First-principles data

According to DFT-PBEsol, rhombohedral S4 Se1 Zn5 (space group #160) (under an applied pressure of 6 GPa) has a volume change of -6.559 %.
According to BLYP, rhombohedral Co1 Cu1 Si4 (space group #166) (ε_biax = +3% in the (0001) plane) has a mean atomic volume of 15.2 Å³ per atom.